DFT results

When In2SbAs (I-42d) is calculated with DFT (PBEsol), the electronic density of states near the Fermi level (within about 0.4 eV) is 0.419 states/eV per atom.

We ran PBE+D3(BJ) on the (11-20) surface of LiSbTe2 (R-3m) (8.5 Å film) and found that its electron affinity is 3.81 eV.

We ran DFT (PBE) on the (11-20) surface of Na2HCl (R-3m) (5.6 Å film) (remark: doubtful: it includes the strain energy of another functional's geometry) and found that its surface energy γ is 0.32 J/m².

When a neutral Rh vacancy in C15 CaRh2 (24-atom host supercell, Ca-rich regime) is calculated with DFT (r2SCAN), the E_f is 0.79 eV.